When monoclinic Co2CuPtPd2Si6 (space group Pm) is calculated with MACE-MPA-0 (machine-learned potential), the bulk modulus is 110 GPa.
We ran EAM (force field) on hexagonal Pd5Ni (space group P-62m) and found that its bulk modulus is 187 GPa.
When monoclinic Mg3CdHf4Au6 (space group Pm) is calculated with PET-OMat-S (machine-learned potential), the bulk modulus is 100 GPa.
We ran r2SCAN+rVV10 on trigonal NbWMoSe6 (space group P3m1) (lattice fixed to that of NbWMoS6) and found that its bulk modulus is 105 GPa.